DFT results

When the reaction Hf(NMe2)4 → HfC8H24N4(H)* (in which the surface's O-H bond parts, with what it took from the surface in brackets; Hf(NMe2)4 = tetrakis(dimethylamido)hafnium) at a full inhibitor layer of butanoic acid (bound by nPrCOOH + OH* → C4H7O2* + H2O; 5.0 per nm²) on amorphous HfO2 with 6.7 OH per nm² (1.19 nm² cell, gas at 10 Pa) is calculated with transition-state theory on optB88-vdW//r2SCAN+rVV10 (remark: not checked against measurements; a higher saddle may lie on the way; a product has no bond to the surface, and might desorb; a surface atom is drawn up, over an unknown barrier; an unconfirmed saddle; one patch of a glass that a learned potential made; the product can fall back, so it assumes a further step that takes 1 s; with estimated vibrations), the base-10 logarithm of the per-site net rate in s⁻¹ at 150 °C, assuming no competing reactions is -47.6, the base-10 logarithm of the per-site net rate in s⁻¹ at 250 °C, assuming no competing reactions is -42.5 and the base-10 logarithm of the per-site net rate in s⁻¹ at 350 °C, assuming no competing reactions is -39.0.